Computed values

[r2SCAN] GB diffusion of self-interstitial Al in CsCl-type RuAl along the symmetric Σ5 (210) boundary with tilt axis [001] (remark: not checked against measurements; the defect's lowest form includes an antisite, and might come apart): segregation energy from the same defect in bulk RuAl (negative if bound) = -3.27 eV